DFT results

We ran PBEsol on the hexagonal IrCo2Ni(11-20) surface in P-6m2, No. 187 (5.2 Å film) and found that its work function is 4.83 eV.
When a (110) thin film of Hf2NbGa (about 7 Å thick, with Zn for the outermost Ga) is calculated with HSE06, the work function is 4.32 eV.
We ran r2SCAN on the cubic Mn3CoSi(001) surface in P213, No. 198 (6.0 Å film) (remark: doubtful) and found that its work function is 3.90 eV.
When the orthorhombic RuFeIr4(110) surface in Pmmm, No. 47 (6.5 Å film) is calculated with TASK (remark: doubtful), the work function is 4.89 eV.
When the orthorhombic SrAgAl2Si(100) surface in Imm2, No. 44 (6.3 Å film) is calculated with v2-sregTM, the work function is 3.82 eV.
When the (100) surface of MgAgCu2 in I-4m2 (5.8 Å film) is calculated with r2SCAN (remark: doubtful), the work function is 4.19 eV.
We ran PBEsol on the orthorhombic Ti6CrGa5(001) surface in Immm, No. 71 (18.0 Å film) and found that its work function is 4.36 eV.
We ran AM05 on the trigonal PdNiSn2(10-10) surface in P-3m1, No. 164 (3.5 Å film) (remark: doubtful) and found that its work function is 4.21 eV.
We ran rVV10 on a 2D form of triclinic BiTeSe4 in P-1, No. 2 (3 layers) and found that its work function is 5.85 eV.
When the rhombohedral Zr2GaC(11-20) surface in R3m, No. 160 (9.9 Å film) is calculated with r2SCAN, the work function is 2.74 eV.
When the cubic Rb2TaCl6(111) surface in Fm-3m, No. 225 (17.2 Å film) is calculated with r2SCAN, the work function is 3.33 eV.
We ran r²SCAN+rVV10 on the tetragonal ScZr2Ni2(100) surface in P4/mbm, No. 127 (10.9 Å film) and found that its work function is 3.96 eV.
We ran PBEsol on the orthorhombic Zr2MoSi6(001) surface in C222, No. 21 (13.4 Å film) and found that its work function is 3.44 eV.
We ran PBEsol on the orthorhombic HfTaW2Si2(110) surface in Fmm2, No. 42 (4.4 Å film) and found that its work function is 4.09 eV.
When the monoclinic Ba8Pt3Pd2(110) surface in C2/m, No. 12 (22.9 Å film) is calculated with PBEsol (remark: doubtful: the differences between the cells may be largely numerical noise or rounding), the work function is 2.27 eV.
We ran PBEsol on the tetragonal Ba5Zn4Ga(101) surface in P4/mmm, No. 123 (11.7 Å film) and found that its work function is 2.81 eV.
We ran vdW-DF on the monoclinic VTaC2(100) surface in C2/m, No. 12 (19.4 Å film) and found that its work function is 3.82 eV.
We ran BEEF-vdW on the tetragonal MnFe2PdNi2(110) surface in P4/mmm, No. 123 (7.4 Å film) and found that its work function is 4.64 eV.
We ran PBEsol on the tetragonal FeCoPt4Ni2(100) surface in I4/mmm, No. 139 (3.8 Å film) and found that its work function is 5.37 eV.
We ran HSE03 on the B19 MoRh(100) surface (6.6 Å film) and found that its work function is 4.84 eV.
When the rhombohedral Ti2GaC(11-20) surface in R-3m, No. 166 (9.1 Å film) is calculated with r2SCAN, the work function is 3.31 eV.
We ran r2SCAN on the tetragonal Ir3CuAl4(110) surface in P4/mmm, No. 123 (4.2 Å film) and found that its work function is 4.96 eV.
We ran PBEsol on the orthorhombic Ta5WMo6(001) surface in Immm, No. 71 (13.5 Å film) and found that its work function is 4.65 eV.
We ran PBEsol on the monoclinic Sc3In2Se6(010) surface in C2/m, No. 12 (17.3 Å film) and found that its work function is 4.99 eV.